Simulation summary

formula & symmetry & case & functional & result \\
\hline
Cd3S2Se & I4/mmm & - & SevenNet-0 (machine-learned potential) & formation energy -0.49 eV/atom \\
Ga$_4$C & P$\bar{4}$3m & at 4 GPa & LDA & density of states within about 0.2 eV of the Fermi level 0.311 states/eV per atom \\